Calculated properties

palladium selenide (Pd₃Se₂) (R32); r2SCAN; calculated density 8.38 g/cc; energy relative to competing phases 16 meV/atom; cohesive energy per atom 3.78 eV per atom; D(EF) 0.37 per eV per atom
W-Al compound W₃Al₈ (C2/m), without spin polarization; r2SCAN; calculated density 7.65 g/cc; cohesive energy per atom 4.88 eV per atom; D(EF) 0.37 per eV per atom
lithium vanadium oxide (LiV₄O₁₀) (P1); r2SCAN+U; calculated density 2.93 g/cc; energy relative to competing phases 50 meV/atom
ThNi2P2 (P4/nmm); r2SCAN+rVV10; calculated density 9.12 g/cc; energy relative to competing phases 35 meV/atom; cohesive energy per atom 5.75 eV per atom; D(EF) 0.43 per eV per atom
quadruple perovskite YCu₃Cr₄O₁₂; r2SCAN+U; calculated density 5.90 g/cc; energy relative to competing phases 7 meV/atom; D(EF) 0.15 per eV per atom
TeOF₂ (P2₁); r2SCAN+rVV10; calculated density 5.16 g/cc; energy relative to competing phases -6 meV/atom; cohesive energy per atom 3.65 eV per atom
strontium titanium oxide (Sr₄Ti₃O₁₀) (I4/mmm); r2SCAN; calculated density 5.06 g/cc; energy relative to competing phases -1 meV/atom; cohesive energy per atom 6.33 eV per atom
Ba-In compound Ba₉In₄ (I4/m); r2SCAN; calculated density 4.71 g/cc; energy relative to competing phases 14 meV/atom; cohesive energy per atom 2.55 eV per atom; D(EF) 1.28 per eV per atom
Cu2FeGeSe4 (Pmn21); r2SCAN; calculated density 5.46 g/cc; energy relative to competing phases 23 meV/atom; cohesive energy per atom 3.62 eV per atom [measured: Cu2FeGeSe4 (tetragonal, I-42m): density = 5.47 g/cm³ (calculated from X-ray cell)]
Co-Pd compound Co₃Pd₄ (R3̄m); PBEsol; calculated density 11.01 g/cc; energy relative to competing phases 78 meV/atom; D(EF) 1.34 per eV per atom
Sr-Mg-Ga compound SrMg₃Ga₂ (P6/mmm); vdW-DF-cx; calculated density 3.44 g/cc; energy relative to competing phases 78 meV/atom; D(EF) 0.43 per eV per atom
Cu₂SnSe₂S (Cc); r2SCAN; calculated density 5.46 g/cc; energy relative to competing phases 18 meV/atom; cohesive energy per atom 3.54 eV per atom